Simulation summary

## rhombohedral perovskite lanthanum aluminium oxide, As_i
DFT-r2SCAN results
remark: the guest may have taken a host atom's site
Bader charge on As for defect charge state q = +5: 2.87 e
Bader charge on As for defect charge state q = -3: -1.68 e

## H-covered AlN(0001)-2×2 with N adatoms, neutral As atom on N's site, 1.00 nm² cell
r²SCAN+rVV10 results
remark: includes a rearrangement of the surface; charges from the smooth valence density
Bader charge of the As atom (in an adatom's place): -1.17 e
Bader charge of the As atom (in the second atomic layer): -2.11 e
Bader charge of the As atom (in the fourth atomic layer): -2.20 e

## ordered Mg0.75Cd0.25Te (P-43m), As_i, an ordered alloy
r²SCAN+rVV10 results
remark: the guest may have taken a host atom's site
Bader charge on As for defect charge state q = +3: 0.30 e

## diamond(111) covered with H, neutral As atom on C's site, 0.88 nm² cell
r²SCAN+rVV10 results
remark: a carrier lies partly on the slab's underside; its electronic state is in doubt
Bader charge of As in the first subsurface layer: 1.59 e
Bader charge of the As atom in the third atomic layer: 1.65 e
q_Bader(As), fourth atomic layer: 1.71 e
Bader charge of the As atom (in the eighth atomic layer): 1.72 e